tetragonal K2HgSiSe4 (space group #121), -2.4% uniaxial strain parallel to [001] | DFT (r2SCAN) | strain energy: 3.660 meV atom⁻¹ | uniaxial normal stress (compression negative): -1.760 GPa
Ge5SSeTe3 (space group Cm), -2% biaxial strain in the (001) plane | DFT (LDA) | strain energy: 4.939 meV atom⁻¹ | average in-plane stress (tensile positive): -1.695 GPa
Rh2O3(II)-type Ga2O3, +1% uniaxial strain parallel to [001] | DFT (r2SCAN) | strain energy: 0.856 meV atom⁻¹ | uniaxial normal stress (compression negative): 2.894 GPa
triclinic TiTeSe2S2 (space group #2), (100)-plane biaxial strain: +2.4% | r2SCAN+D3(BJ) | strain energy: 6.500 meV atom⁻¹ | average in-plane stress (tensile positive): 1.748 GPa